Computed values

crystal  space group  system  observed  theory  result
Cd1 Ni3  I4/mmm, No. 139  -  -  OFR2  DOS near E_F (about ±0.2 eV) 1.180 states/eV per atom; average electron speed at the Fermi level 2.088 10⁵ m/s; spin polarisation near the Fermi level -64.75 %; largest on-site spin moment 0.515 μB
C4H20B4Cl2P2O6  P-1, No. 2  -  -  rVV10  formation enthalpy -0.78 eV/atom
Cs4Mg2Cd2BiSb3  Fmm2  at 1.5 GPa  -  r²SCAN  directional harmonic mean hole mass ⟨1/m_h*⟩⁻¹ 0.383 m₀
LiH3NBr  P21  -  -  DD-RSH-CAM  calculated lowest direct bandgap 7.828 eV
AgTeS2  Pmn21  +2% biaxial strain in the (010) plane, other dimensions held  -  HSE06  calculated VBM–CBM gap 0.00 eV
NaPbLaBr6  P3  -  -  PET-MAD-S 1.6 (machine-learned potential)  shear modulus (VRH average) 15.52 GPa; E_VRH 40.45 GPa; elastic stiffness constant C11 50.93 GPa; elastic stiffness constant C12 23.73 GPa; elastic stiffness constant C13 27.39 GPa; elastic stiffness constant C33 50.17 GPa
CoPtPd2  Pmmm  -  -  HSEsol  volume 14.1 Å³ per atom
Al2 Cu4 Nb1 Ti1  P4/mmm, No. 123  -  -  PBEsol+DMFT  calculated VBM–CBM gap 0.00 eV
La2ScFeO6  P-6m2  -  -  HSE06  ρ 4.385 g/cm³; average distance from each atom to its closest neighbor 2.185 Å; lattice parameter a 5.906 Å; unit-cell edge length c 5.949 Å; mean distance between the iron site and the 6 closest atoms 2.131 Å
C3 Cu2 S3  P-1, No. 2  -  -  r²SCAN  lattice parameter a 3.876 Å; lattice constant b 8.234 Å; unit-cell edge length c 8.316 Å; ρ 3.658 g/cm³; average distance from each atom to its closest neighbor 1.742 Å; smallest first-neighbour distance of sulfur 1.744 Å
Pt1 Te4 Ti1  P2/m, No. 10  pressure: 1.5 GPa  -  LDA  DOS near E_F (about ±0.2 eV) 0.647 states/eV per atom
wurtzite ZnTe  P63mc  -1% uniaxial strain along [11-20]  unstrained ZnTe (F-43m): hole mass 0.6 m_e (300 K)  LDA  directional harmonic mean hole mass ⟨1/m_h*⟩⁻¹ 0.232 m₀; total energy per atom referenced to zero strain 0.553 meV atom⁻¹; uniaxial stress σ (positive in tension) -0.632 GPa
Ru1 Sc1 Zn5  P4/mmm, No. 123  in the ScRuAl5 lattice  -  HSE06  calculated VBM–CBM gap 0.00 eV
Mo1 Nb1 Te4  P-3m1, No. 164  -  -  LDA  formation enthalpy -0.35 eV/atom
Ir2Rh3Ag  P3m1  -  -  PET-OMat-S (machine-learned potential)  softest optical mode frequency at q = 0 (negative if unstable) 40.01 cm-1
Cu1 Hf1 Sn1  P6_3mc, No. 186  -  -  PBEsol  volume 17.9 Å³ per atom